Task: estimate the r2SCAN+SOC result for SrLaPS (R3m, #160).
Answer: hole mass (harmonic mean over directions) 0.756 m_e

Task: estimate the GLLB-SC result for magnesite (MgCO3) (+0.75% biaxial strain in the (0001) plane).
Answer: hole mass (harmonic mean over directions) 3.752 m_e